baddeleyite-type hafnium(IV) oxide, (Ti_Hf + Y_Hf) complex by r²SCAN → binding energy (positive if they attract) (Ti_Hf(0) + Y_Hf(-1) → Ti_Hf–Y_Hf(-1)) 0.16 eV, binding energy (positive if they attract) (Ti_Hf(-1) + Y_Hf(-1) → Ti_Hf–Y_Hf(-2)) -0.13 eV, binding energy (positive if they attract) (Ti_Hf(-2) + Y_Hf(-1) → Ti_Hf–Y_Hf(-3)) -0.35 eV